## tetragonal ZrHfSiGeO<sub>8</sub> in I-4m2
DFT (PBEsol) results
ΔH<sub>f</sub>: -2.90 eV atom⁻¹

## FeB-type TiSi in Pnma, (001) surface, 5.0 Å film
MACE-MPA-0 (machine-learned potential) results
surface formation energy: 2.28 J m⁻²

## trigonal ordered WS<sub>0.5</sub>Se<sub>1.5</sub> in P3m1, neutral selenium antisite on the sulfur site (Se<sub>S</sub>), cell size N<sub>atoms</sub> = 24
HSE03 results
calculated max. energy gap near E<sub>F</sub>: 1.171 eV
calculated occupied-unoccupied gap: 1.171 eV

## trigonal MoWS<sub>3</sub>Te in P3m1, sulfur-site selenium (Se<sub>S</sub>) (site 5 of 6), 1-in-18 replacement
hybrid DFT (HSE06) results
calculated occupied-unoccupied gap: 0.056 eV

## hexagonal ordered GaTe<sub>0.5</sub>Se<sub>0.5</sub> in P6<sub>3</sub>mc, neutral vacancy on the selenium sublattice (V<sub>Se</sub>), cell size N<sub>atoms</sub> = 32
PBE+D3(BJ) results
mean outward relaxation of the nearest neighbours around the defect: -0.115 Å
greatest distance moved by any host atom: 0.531 Å

## monoclinic TiZrBa<sub>2</sub>O<sub>6</sub> in Cm, neutral vacancy on the oxygen sublattice (V<sub>O</sub>) (next to 2 Zr), cell size N<sub>atoms</sub> = 30
DFT (r2SCAN) results
remark: doubtful: the moment doesn't fit the electron count, so bands are partly filled on this k-mesh
net μ<sub>spin</sub> per cell: 1.776 μ_B
maximum atom-resolved spin moment: 0.148 μ_B

## (0 0 1) tetragonal ordered Zr<sub>0.2</sub>Ti<sub>0.8</sub>N surface in I4/m, 4.3 Å thick film
DFT (PBEsol) results
average nearest-neighbour interatomic distance: 2.073 Å
film thickness t from the outermost nuclear positions: 2.257 Å
shortest interatomic distance d<sub>min</sub>: 2.056 Å

## CuPt-ordered InGaAs2 in R3m, (11-20) surface, 8.3 Å film
RPBE results
electron affinity (EA): 3.54 eV

## Sc3Ga2N5 in C2/m
DFT (PBE) results
density: 5.252 g cm⁻³
average nearest-neighbour interatomic distance: 2.132 Å
length of lattice vector a: 9.775 Å
length of lattice vector b: 4.481 Å
cell length c: 6.857 Å
cell angle beta (conventional cell): 133.5 degrees

## In3GaN3As in Cm
GFN1-xTB (tight binding) results
aggregate compressional wave velocity V<sub>P</sub>: 3.718 km/s
polycrystalline transverse sound velocity: 1.532 km/s
θ<sub>D</sub> from elastic constants: 196.9 K

## (1 1 0) rocksalt YN surface, 6.9 Å thick film
DFT (PBEsol) results
electron affinity (EA): 1.91 eV

## (0 0 1) orthorhombic TiZr<sub>2</sub>N<sub>3</sub> surface in Immm, 18.9 Å thick film
DFT (PBEsol) results
work function φ: 2.97 eV

## (11-20) rhombohedral Ga<sub>2</sub>In<sub>3</sub>PAs<sub>4</sub> surface in R3m, 8.4 Å thick film
vdW-DF results
calculated minimum direct band gap: 1.046 eV

## Sc2Ni2SnTe in R3m, (11-20) surface, 6.4 Å film
DFT (LDA) results
remark: doubtful: it includes the strain energy of another functional's geometry
surface formation energy: 1.61 J m⁻²

## (1 1 0) rocksalt LaSe surface in Fm-3m, 6.4 Å thick film
DFT (r2SCAN) results
average nearest-neighbour interatomic distance: 2.977 Å
film thickness t from the outermost nuclear positions: 4.399 Å
shortest interatomic distance d<sub>min</sub>: 2.896 Å

## trigonal TiHfSi<sub>2</sub>C<sub>4</sub> in P3m1, silicon-site gallium (Ga<sub>Si</sub>) (site 1 of 2), 1-in-8 replacement
DFT (PBEsol) results
substitutional energy: 2.04 eV

## hexagonal MoSeTe in P6<sub>3</sub>mc, 2D form, 3 layers thick
PBE+D3(BJ) results
remark: doubtful
electron affinity (EA): 5.26 eV

## monoclinic ordered CdSe<sub>0.625</sub>Te<sub>0.375</sub> in Cm, selenium-site sulfur (S<sub>Se</sub>) (site 1 of 5), 1-in-10 replacement
BLYP results
remark: doubtful: it includes the strain energy of another functional's geometry
substitutional energy: 0.02 eV

## (0 0 1) monoclinic AlCu<sub>5</sub> surface in P2/m, 6.3 Å thick film
MACE-MPA-0 (machine-learned potential) results
surface formation energy: 1.31 J m⁻²

## ilmenite-type ZnSnO3 in R-3, (0001) surface, 9.5 Å film
DFT (PBEsol) results
remark: doubtful: it includes the strain energy of another functional's geometry
surface formation energy: 0.50 J m⁻²

## (1 0 0) monoclinic Cu<sub>2</sub>Pd<sub>5</sub> surface in C2/m, 16.4 Å thick film
DFT (PBEsol) results
remark: doubtful: it includes the strain energy of another functional's geometry
surface formation energy: 1.84 J m⁻²

## (10-10) rhombohedral Ti<sub>2</sub>CO surface in R-3m, 5.2 Å thick film
DFT (PBEsol) results
work function φ: 4.07 eV

## (1 0 0) tetragonal Pb<sub>4</sub>InTe<sub>5</sub> surface in I4/mmm, 4.5 Å thick film
DFT (PBEsol) results
average nearest-neighbour interatomic distance: 2.995 Å
film thickness t from the outermost nuclear positions: 4.067 Å
shortest interatomic distance d<sub>min</sub>: 2.917 Å

## RbNaHI in P4mm
DFT (PBE) results
calculated minimum direct band gap: 3.622 eV